Q: What does r²SCAN ΔSCF give for a substitutional Al atom neighboring a substitutional As atom in diamond-cubic germanium (space group Fd-3m) (at the measured lattice, charge 0, atom: Ge with 1 Al at 2.44 Å and 3 Ge at 2.44 to 2.45 Å, 2.4 Å from the defect) (remark: such values missed their lab check; one k-point can split like atoms by about 0.3 eV)?
A: The binding-energy shift of the Ge 2p photoemission peak from its position in the defect-free material is -0.38 eV, the initial-state term of ΔE_B(Ge 2p) (defective minus perfect crystal) is -0.38 eV and the final-state contribution to the Ge 2p core-level shift relative to the perfect crystal is 0.00 eV.

Task: estimate the DD-r²SCAN result for Ta on Si's site in diamond cubic Si (space group Fd-3m) (in its lowest form at each charge).
Answer: defect relaxation volume in charge state +1 at E_F = E_VBM 1.3 Å3, relaxation volume in charge state +1 with the Fermi level at the conduction band minimum -1.5 Å3, change in formation energy per unit tensile biaxial strain in the (001) plane for charge state +1 with the Fermi level at the valence band maximum -10 meV/%, lowest slope of formation energy vs. tensile strain among defect orientations, uniaxial stress along [110], charge +1, Fermi level at the valence band maximum -65 meV/% and upper limit over orientations of the formation energy vs. tensile strain slope, uniaxial stress along [110], charge +1, Fermi energy at the valence band edge 55 meV/%

Q: What does r2SCAN meta-GGA give for a freestanding 0.64-nm-thick (001)-oriented thin film of rhodium silicide (space group Pnma) (8 atomic layers thick, Si surface and Rh subsurface layers 0.93 Å apart on each side before relaxation, [010] transport at 300 K, resolved by projection onto atom-centered spheres)?
A: The fraction of the ballistic conductance carried by layer 1 from the top (Si) is 7.4 %, the fraction of the ballistic conductance carried by layer 2 from the top (Rh) is 21.0 %, the fraction of the ballistic conductance carried by layer 3 from the top (Rh) is 17.5 % and the fraction of the ballistic conductance carried by layer 4 from the top (Si) is 4.1 %.

Q: What does LAK on r²SCAN geometries give for 3C-SiC:Ga (F-43m, [Ga] = 3.0×10²¹ cm⁻³, 6.25% of Si sites) (periodic neutral impurities, r2SCAN lattice of the undoped host, spin-orbit coupling neglected) (remark: not checked against measurements)?
A: The number of free holes contributed by each dopant atom is 1.

Q: What does r²SCAN-D4//ωB97X-D3(BJ) give for the gas-phase ion-pair formation e⁻ + GeCl2(OiPr) → GeCl2⁻ + OiPr⁺ (rearranged) + e⁻ (remark: not checked against measurements)?
A: The thermochemical threshold at 0 K is 5.97 eV.

Task: estimate the r2SCAN meta-GGA result for the nitrogen-on-oxygen substitutional defect in amorphous indium-gallium-zinc oxide (In:Ga:Zn molar ratio of 5:1:3) (where the host O had one 1.99 Å bond to Zn and two bonds to In of 2.05 and 2.09 Å) (remark: a learned potential made the glass; not checked against measurements, and a related check on crystals missed; a single hole may be bound too weakly; one site in one model; in a larger cell the conduction band may take its electrons).
Answer: effective two-electron correlation energy (U_eff) 1.35 eV

Q: What does ωB97X-D3(BJ) give for gaseous C3H8⁺ (doublet, cation of: propane)?
A: The zero-point vibrational energy is 2.681 eV.

Q: What does optB88-vdW//rev-vdW-DF2 give for the elementary step SiH2F2* + * → SiHF2* + H* on C54-TiSi2(111) with Si termination (remark: not checked against measurements)?
A: The reaction energy at infinite separation of the adsorbed species is -0.33 eV.

Task: estimate the HISS result for a C vacancy near the interface of SiO2 on 4H-SiC(11-20) (4H-SiC side of interface 2, depth 3.8 Å, site with 4 Si neighbors) (remark: one site in one model; a metastable level in HSE06; includes a wider rearrangement of the stack; the same calculation in HSE06 missed its lab check).
Answer: E_t − E_v (0/-1), 4H-SiC 3.46 eV

Task: estimate the r²SCAN with semicore states result for a Ga atom (bonded to 5 O at 1.87 to 2.04 Å) in amorphous In-Ga-O with In:Ga = 1:2 (melt-quench model no. 2, without defects) (remark: such values missed their lab check; a learned potential made the glass).
Answer: nuclear quadrupole coupling constant C_Q of ⁷¹Ga -14.7 MHz

Q: What does r²SCAN+rVV10 give for a free-standing (101) slab of tetragonal (P42/nmc) ZrO2 with 3 cation layers (indices for (a, b, c) = (3.6, 3.6, 5.2) Å, 4 H2O(ads) per 45 Å² on each side) (remark: not checked against measurements)?
A: The mean cation–anion bond length in cation layer 1 (numbered from the surface, average of the two faces) is 2.128 Å and the mean cation–anion bond length in cation layer 2 (numbered from the surface, average of the two faces) is 2.148 Å.

Task: estimate the HSE06 on r²SCAN geometries result for an O vacancy holding one H (charge 0; as H on metal; the missing O was bonded to 2 In and 1 Zn; nearest metals In at 1.8 Å, Zn at 2.0 Å, In at 2.2 Å, In at 3.5 Å and Ga at 3.5 Å) in amorphous In-Ga-Zn oxide (In:Ga:Zn = 4:2:3) (remark: not checked against measurements; a learned potential made the glass; it may ionize in a larger cell; this form is never the stable one in HSE06).
Answer: RMS field spread σ_B of the whole In, Ga and H EPR hyperfine pattern about its center of gravity 292.5 mT, residual In, Ga and H hyperfine-induced ESR width without the dominant nucleus (SD of the full spectrum about its centre) 138.4 mT and participation ratio (PR) of the spin density as a fraction of a roughly 170-atom cell 0.048

Q: What does r²SCAN on r²SCAN+rVV10 geometries give for the (11-20)-oriented 180° domain wall in Al0.167Ga0.833N with the wurtzite structure (armchair inversion domain boundary, single random configuration of 240 sites) (remark: not checked against measurements)?
A: The domain wall energy is 367 mJ/m² and the mean barrier for sideways motion of the flat domain wall by one step is 334 mJ/m².

Task: estimate the LAK on r²SCAN geometries result for an In atom (bonded to 5 O at 2.06 to 2.23 Å) in amorphous InGaZnO4 of low density (5.24 g/cm³) (defect-free, quenched sample 4) (remark: such values missed their lab check, which had only other elements; a learned potential made the glass).
Answer: C_Q (e²qQ/h) of ¹¹⁵In -155 MHz

Task: estimate the ωB97M-V/C-PCM//B3LYP-D4 result for the wet-etch step in which aqueous F⁻ breaks the Si-O bond of the SiO2 cluster model SiF3-OSi(OH)3 (3 additional explicit water molecules, 1 M etchant, associative mechanism) (remark: this method missed its lab check; the change with temperature is unreliable).
Answer: log10 of the per-bond transition state theory rate in s⁻¹ at 80 °C in 1 M etchant 5.3

Task: estimate the HSE06 hybrid DFT result for V_O in the m-HfO2(010)/Mo(110) stack (two Mo(110) electrodes, O excess of 5.6 nm⁻²) (3-fold Hf-coordinated site in m-HfO2, 9.9 Å from the electrode's outermost plane at interface 2, 9.4×10¹³ cm⁻²) (remark: one site in one model; another charge is nearly as low).
Answer: defect charge state with E_F aligned to the electrode Fermi level 0.00 e, Bader electrons gained by the electrode from the defect 0.00 and smallest Hf-Hf separation across the vacancy 3.27 Å

Q: What does LAK on r²SCAN geometries give for an O atom (bonded to 3 In and 1 Ga at 1.94 to 2.29 Å) in amorphous In-Ga-Zn oxide (In:Ga:Zn = 3:1:2) (defect-free, quenched sample 6) (remark: such values missed their lab check; a learned potential made the glass)?
A: The ¹⁷O quadrupolar coupling constant C_Q is 2.10 MHz.

Q: What does r2SCAN meta-GGA give for Mn impurity at the fcc Cu Σ9[1-10](111)/(-1-15) asymmetric tilt grain boundary (substitutional at a Cu site 3.4 Å from the GB plane, one solute per 1.00 nm²) (remark: this method missed its lab check)?
A: The energy change on moving the solute from a substitutional site in bulk Cu to the segregation site is -0.09 eV.

Q: What does ωB97M-V/SMD//B3LYP-D4 with 12 explicit outer waters give for [Mg(NH2OH)(OH)(H2O)4]⁺(aq) (octahedral, singlet, ligand bound by 1 amine N, protonated at O on N; ligand, in any protonation state: hydroxylamine)?
A: The total IAO charge of the explicit outer hydration shell is 0.23 e.

Q: What does ωB97M-V/C-PCM//B3LYP-D4 give for Si-Ge bond breaking by HF(aq) in SiGe modeled as a Si(GeH3)3-GeH3 cluster (3 additional explicit water molecules, 1 M etchant, associative mechanism) (remark: this method missed its lab check; the change with temperature is unreliable; rough, as its top isn't a saddle; ωB97M-V's barriers for Ge and SiGe are far above those from measured etch rates)?
A: The log10 of the per-bond transition state theory rate in s⁻¹ at 80 °C in 1 M etchant is -9.8.

Q: What does HSE06 on r²SCAN+rVV10 geometries give for wurtzite Al0.75Sc0.25N with Ga on 16.7% of the cation sites ((0001) film at -2% biaxial strain, one quasi-random Al28Sc12Ga8N48 cell) (remark: this method missed its lab check)?
A: The calculated energy gap (counting any defect levels) is 4.90 eV.

Task: estimate the HSE06 hybrid DFT result for a silicon vacancy (V_Si) near the interface of SiO2 with (001)-oriented Si0.75Ge0.25 coherently strained to silicon (distance into Si0.75Ge0.25 from interface 2: 3.3 Å, first coordination shell of 1 Ge and 3 Si) (remark: one site in one model; one charge is only metastable; the defect moves or rebonds away from this site; a nearby site is lower; a lower state of another sort isn't counted; this method missed its lab check; includes rebonding).
Answer: vertical charge transition level above the Si0.75Ge0.25 VBM (charge 0 → -1) 0.89 eV, vertical charge transition level above the Si0.75Ge0.25 VBM (charge -1 → 0) 0.73 eV and ΔQ (0/-1) 13.8 amu^½ Å

Task: estimate the PBE0-D3(BJ)//ωB97X-D3(BJ) result for the gas-phase dissociative electron attachment e⁻ + tBuOH → tBu⁻ + OH (parent molecule: tert-butanol) (remark: not checked against measurements).
Answer: thermochemical threshold at 0 K 4.07 eV

Task: estimate the RPBE-D3//r²SCAN+rVV10 result for BCl3 adsorbed on GaN(0001), with OH on three in four of the top Ga atoms and H2O on the rest (coverage 0.95 per nm², reacted: split into BOHCl2 (with OH from the surface, unbound) and Cl (on Ga), 1 B-Cl bond opened) (remark: not checked against measurements; the slab has an unscreened polarization field; the surface is metastable, as it has a lower form; other products may be lower).
Answer: reactive adsorption energy from the gas (negative if exothermic) -1.67 eV

Task: estimate the ωB97M-V/C-PCM//B3LYP-D4 with no outer waters result for the reaction [Pb(NH3)2(H2O)2]²⁺ + NH3 ⇌ [Pb(NH3)3(H2O)2]²⁺ in aqueous solution (remark: the same calculation in ωB97M-V/SMD missed its lab check).
Answer: lg K for complex formation at 25 °C 4.5

Task: estimate the PBE0-D3(BJ) on r²SCAN+rVV10 geometries result for the reaction Si-CH3 + H2 → Si-H + CH4 of one molecule with one Si-CH3 bond in hydrogenated amorphous silicon carbonitride (a-SiCN:H, 39 at.% H, Si36N22C28H54 cell) (at one 1.87 Å Si–C linkage selected for a low-energy saddle point, target Si bonded to 2 N and 2 C, leaving C to 3 H and 1 Si, with Si–C–X angles of 109°, 110° and 114°) (remark: the same calculation in r2SCAN+rVV10 missed its lab check on reaction energies; the glass is a bond-switching model).
Answer: net reaction energy (zero at infinitely separated molecule and glass, byproduct evolved as free gas, exothermic negative) -0.29 eV

Q: What does B2GP-PLYP-D3(BJ)//ωB97X-D3(BJ) give for the gas-phase dissociative electron attachment e⁻ + AgCp → Ag⁻ + Cp (remark: not checked against measurements)?
A: The thermochemical threshold at 0 K is 0.47 eV.

Task: estimate the r2SCAN meta-GGA result for the Σ21 (4-21)[11-2] symmetric tilt grain boundary in bcc Nb.
Answer: d_min(Nb-Nb) 2.48 Å

Q: What does optB88-vdW//rev-vdW-DF2 give for Nb(CH3O)4 adsorbed on the (10-12) facet of NbSi2 with Si as the terminating layer (remark: the same calculation in rev-vdW-DF2 missed its lab check; some starts fell apart, so it may be short-lived)?
A: The reaction energy to form it from solid niobium and gaseous CH4, H2O and H2 is -0.59 eV.

Q: What does DFT-LDA give for wurtzite GaN with Ca on 16.7% of the cation sites and Ti on 16.7% of the cation sites (stress-free, one quasi-random Ga32Ca8Ti8N48 cell, lowest unconstrained path found for polarization reversal in 48 formula units) (remark: not checked against measurements)?
A: The ferroelectric switching barrier is 69.7 meV per formula unit.

Q: What does HSE06 hybrid DFT give for near-interface W_Ga plus F in an a-Al2O3/a-InGaZnO4 stack (a-InGaZnO4 side of interface 1, d = 2.4 Å) (remark: one site in one model)?
A: The net spin moment of the cell at charge +2 is 0.00 μ_B.

Q: What does rev-vdW-DF2 give for detachment of PF3 from surface-bound Ir(PF3), with both PF3 and Ir staying adsorbed, on Ir(111)?
A: The Ir-P separation at the saddle point for the dissociating bond is 2.77 Å, the transition-state imaginary-mode wavenumber with immobile slab atoms, sign dropped is 84 cm^-1, the net Bader charge on the adsorbate in the activated complex is 0.01 e and the ZPE correction to E_a,fwd is -0.01 eV.